compound, space group, functional, mean electron effective mass [m_e], experimental value
α-Si3N4, #159, PBE, 0.72, "Si3N4 (amorphous): electron mass 0.5 m_e (film, approximate value)"